First-principles data

According to LDA, MnAl2Ga (P42/mnm, no. 136) (remark: doubtful: it includes the strain energy of another functional's geometry) has a MnGa3–MnAl3 mixing energy (P42/mnm endmembers as reference) of -20.73 meV/atom.